Q: What does r2SCAN on r2SCAN+rVV10 geometries give for a Si atom (in C3H9Si; bonded to 3 C, and to O of the surface) of the adsorbed product of the step O-H* + SiMe3Cl → O-SiMe3* + HCl on SiO2(101) (α-cristobalite, single SiOH: 4.9 nm⁻²) (coverage 0.61 per nm²) (remark: the product may have lower forms)?
A: The Bader atomic charge q(Si) in the electronic ground state is 2.91 e, the net Bader charge of the core-ionized silicon atom, core-hole charge included is 2.19 e and the Bader electron gain ΔN of the adsorbate in response to core ionization (overestimates the transferred charge) is 0.19.

Q: What does r2SCAN on r2SCAN+rVV10 geometries give for a surface Si atom (bonded to 4 Ni and Si, and to Cl of the adsorbate; 0.1 Å below the adsorbate-free surface's top heavy atom) beside intact adsorbed SiMeCl3 on bare NiSi(010), in the setting Pnma, whose b is the shortest axis (coverage 0.89 per nm²) (remark: the thin slab distorts; the surface is metastable, as it has a lower form; at best metastable, as a reacted form is lower)?
A: The Bader atomic charge q(Si) in the electronic ground state is 0.59 e and the net Bader charge of the core-ionized silicon atom, core-hole charge included is -0.17 e.

Task: estimate the r2SCAN result for the O-Si pair (O_N–Si_N) in beta-Si3N4 (P63/m) (charge -2, on the N site with 3 Si at 1.73 to 1.74 Å).
Answer: Bader charge of one Si atom 1.2 Å from the defect center 1.79 e, Bader charge of one Si atom 1.3 Å from the defect center 0.89 e, Bader charge of one Si atom 2.2 Å from the defect center 1.87 e, avg. Bader charge (2 N sites, 2.6 Å from defect center) -2.31 e, Bader charge on a single Si atom at 2.6 Å from the defect centre, the lower of 2 distinct values there 1.80 e and net Bader charge of one silicon atom located 2.6 Å from the center of the defect, for the higher-valued of 2 kinds of site there 2.83 e

Task: estimate the r2SCAN result for the vacancy-vacancy pair (v_C–v_C) in 4H-SiC (P63mc) (4H polytype, charge -2, on the C site with 4 Si at 1.89 Å, atom: Si with 2 C at 2.15 to 2.25 Å and 3 Si at 2.33 to 2.42 Å, 1.0 Å from the defect) (remark: the vacancy's electrons may be shared out unevenly).
Answer: ground-state q_Bader(Si) 1.09 e and Bader charge difference Δq of Si (defective minus pristine crystal) -1.64 e

Q: What does r2SCAN give for Si on Al's site next to a vacancy of O in alpha-Al2O3 (R-3c) (charge +1, atom: Si with 5 O at 1.80 to 2.02 Å, part of the defect)?
A: The ground-state q_Bader(Si) is 1.87 e.

Q: What does r2SCAN on r2SCAN+rVV10 geometries give for a surface Si atom (bonded to 2 Si, and to P of the adsorbate; 0.4 Å below the adsorbate-free surface's top heavy atom) beside reacted PCl3 (split into P (on Si) and 3 × Cl (on Si)) on bare Si(100), with buckled dimers (p(2×2)) (coverage 0.85 per nm²) (remark: other products may be lower)?
A: The Bader atomic charge q(Si) in the electronic ground state is 0.57 e and the net Bader charge of the core-ionized silicon atom, core-hole charge included is -0.83 e.